Computed values

Within DD-PBE0 on HSE06 geometries, the (Al_Mg + Ti_Mg) complex in periclase (MgO) (charge 0, spin 3/2, about C2v symmetry, nucleus: Ti with 6 O at 2.23 to 2.24 Å, part of the defect and with the most spin) (remark: not checked against measurements; the sign means little, as η is near 1) is found to have a ⁴⁷Ti quadrupolar coupling constant of -7.86 MHz.